We ran hybrid DFT (HSE06) on an Ir-for-Al substitution (Ir_Al) in monoclinic ordered Ga0.125Al0.875N in Cm (an ordered alloy, on the 4b site with 4 N neighbours at a mean 1.89 Å) and found that its highest thermodynamically stable charge state is 2 e.